First-principles data

r²SCAN run on monoclinic HfZrSi4C6 in Cm finished: formation energy = -0.19 eV per atom
PBEsol run on tetragonal NaSr2Nb3O10 in P4/mmm (remark: without LO-TO splitting) finished: highest zone-center phonon frequency = 927 cm⁻¹
r²SCAN run on Mg6GaAl in P4/mmm finished: resistivity from phonons at 300 K (in the basal plane) = 7.308 μΩ cm, resistivity from phonons at 300 K (along c) = 7.676 μΩ cm, electron-phonon coupling constant λ = 0.412, electrons' mean free path at 300 K = 13.54 nm
PBEsol run on monoclinic LaGaZn in C2/m finished: lowest optical phonon at the zone centre (negative if imaginary) = 63.86 cm⁻¹, electron-phonon coupling constant λ = 0.295, electrons' mean free path at 300 K = 6.782 nm
r²SCAN0 run on tetragonal ordered GaAs0.8Sb0.2 in I-4 finished: theoretical smallest direct gap = 1.976 eV
HSE06 run on orthorhombic MgB2C2 in Pnnm, pressure: 5 GPa finished: theoretical band gap = 2.05 eV
SevenNet-l3i5 (machine-learned potential) run on triclinic BaCaSeS in P1 finished: bulk modulus = 44 GPa
RS-DDH run on hexagonal La3CuSnSe7 in P63, uniaxially strained by -3% along [11-20] finished: theoretical smallest direct gap = 2.070 eV
MACE-MPA-0 (machine-learned potential) run on orthorhombic TiPt2 in Cmcm (remark: without LO-TO splitting) finished: highest zone-center phonon frequency = 242 cm⁻¹
r²SCAN run on rhombohedral RbAcSeTe in R3m finished: formation energy = -1.93 eV per atom
HSE06 run on AgInTe2 in I-42d, at 1.5 GPa finished: lowest optical phonon at the zone centre (negative if imaginary) = 28.22 cm⁻¹
MACE-MPA-0+D3(BJ) (machine-learned potential) run on monoclinic Ba3In2P4 in C2/c finished: volume = 29.4 Å³ per atom
PBEsol run on LaNbO4 in I41/a, +0.8% biaxial strain in the (001) plane finished: static dielectric constant = 18.2 [experiment: unstrained LaNbO4 (C2/c): static permittivity 19.3 (microwave dielectric ceramic)]
PET-MAD-S 1.6+D3(BJ) (machine-learned potential) run on rhombohedral InAl4As4P in R3m finished: shear modulus (Hill average) = 37.80 GPa, Young's modulus (Hill average) = 95.89 GPa, elastic constant C11 = 125.8 GPa, elastic constant C12 = 44.19 GPa, elastic constant C13 = 35.04 GPa, elastic constant C33 = 141.3 GPa
PBEsol run on SrLa2Se4 in Fd-3m finished: formation energy = -1.92 eV per atom
PBEsol run on trigonal Ta3VN2 in P3m1 finished: resistivity at 300 K = 17.6 μΩ cm
r²SCAN+rVV10 run on tetragonal Hf2CuRh in P4/mmm (remark: doubtful: it includes the strain energy of another functional's geometry) finished: formation energy = -0.49 eV per atom
r²SCAN run on orthorhombic Hf4NiZn in Cmmm, lattice fixed to that of Hf4PdZn finished: theoretical band gap = 0.00 eV
HSE06 run on MgSc2Au in Fm-3m finished: lowest optical phonon at the zone centre (negative if imaginary) = 76.31 cm⁻¹
HSE06 run on tetragonal SrGaN in P4/nmm (remark: doubtful: it includes the strain energy of another functional's geometry) finished: formation energy = -0.56 eV per atom
r²SCAN run on Mg3BeN2O in P4/mmm finished: theoretical band gap = 1.81 eV
SG4 run on RbAlTe2 in I4/mcm finished: lowest optical phonon at the zone centre (negative if imaginary) = 53.62 cm⁻¹, mean electronic relative permittivity = 6.393, long-wavelength refractive index (mean over directions) = 2.528
r²SCAN run on trigonal Ga3Al3P2As4 in P3m1 finished: formation energy = -0.56 eV per atom
HISS run on FrOsF6 in R-3 finished: theoretical band gap = 4.87 eV
r²SCAN run on scheelite-type LuVO4 in I41/a, -1% biaxial strain in the (110) plane finished: theoretical smallest direct gap = 2.887 eV [experiment: unstrained LuVO4 (I41/amd): band gap 3.8 eV (single crystal)]
PBEsol run on orthorhombic HfNb5Pd2 in Immm, (100) in-plane biaxial strain of +1% finished: density of states within about 0.2 eV of the Fermi level = 1.035 states/eV per atom, energy relative to the unstrained cell = 1.243 meV/atom, mean in-plane stress, positive in tension = 1.205 GPa
GW (G₀W₀@PBEsol) run on 1T-titanium(IV) telluride in P-3m1 finished: density of states within about 0.2 eV of the Fermi level = 0.350 states/eV per atom, mean Fermi velocity = 4.129 10⁵ m/s
r²SCAN+rVV10 run on orthorhombic CoPtSi2 in Pmc21 finished: theoretical band gap = 0.00 eV
HSE06 run on trigonal SnGe3Si8 in P3m1 finished: theoretical smallest direct gap = 0.985 eV
r²SCAN run on hexagonal Ti3ZnGa3Ge2 in P-62m finished: resistivity at 300 K = 79.2 μΩ cm
PBEsol+SOC run on monoclinic LiLa2RuO6 in C2/m (remark: not the ground state) finished: net magnetic moment = 0.30 μB per atom
PBEsol run on rhombohedral BiFeB2O6 in R-3 (remark: not the ground state) finished: volume = 10.8 Å³ per atom